DFT results

Compound  Space group  System  Theory  Remark  Result
B1 cadmium oxide (001) surface  -  4.7 Å film  DFT (PBEsol)  -  average nearest-neighbor distance 2.336 Å; slab thickness d between the centres of the outermost atoms 2.369 Å; shortest interatomic distance 2.336 Å
V2CO2  I-4m2, no. 119  2D form, 2 layers  DFT-LDA  -  magnetic moment 0.1 μ_B/atom
CaMg2Sb2 (10-11) surface  P-3m1, no. 164  10.6 Å film  DFT (PBEsol)  -  E_vac − E_CBM 4.0 eV
IrCoGeSi  P21, no. 4  -  DFT (PBEsol)  -  average volume per atom 13 A^3/atom
NbTaC2 (110) surface  P4/mmm, no. 123  11.1 Å film  revPBE  doubtful: it includes the strain energy of another functional's geometry  γ_surf 1.3 J m-2
ZrTiSi2  Pmn21  neutral N interstitial, 32-atom cell, from the pure elements  RPBE  doubtful: it includes the strain energy of another functional's geometry  defect formation enthalpy ΔHf 0.5 eV
6H-silicon carbide  -  neutral vacant C site (site 1 of 3), 48-atom cell, Si-rich  WC  doubtful: it includes the strain energy of another functional's geometry  defect formation enthalpy ΔHf 3.4 eV
InGa2SbAs2  P3m1  (11-20) surface, 10.7 Å film  PBE+D3  -  E_vac − E_CBM 4.1 eV
Pb4CdSTe4 (11-20) surface  R3m, no. 160  8.8 Å film  r2SCAN meta-GGA  -  average nearest-neighbor distance 2.896 Å; slab thickness d between the centres of the outermost atoms 7.620 Å; shortest interatomic distance 2.692 Å
Ge2Sb2Se5  P-3m1, no. 164  2D form, 1 layer  HSE06@PBE  -  E_vac − E_CBM 4.5 eV
MgHg2Te3 (100) surface  I-4m2, no. 119  6.9 Å film  WC  -  E_vac − E_VBM 5.1 eV
WN (tungsten mononitride)  P63mc, no. 186  (10-10) facet, 10.0 Å film  DFT (PBEsol)  -  average nearest-neighbor distance 1.981 Å; slab thickness d between the centres of the outermost atoms 8.676 Å; shortest interatomic distance 1.948 Å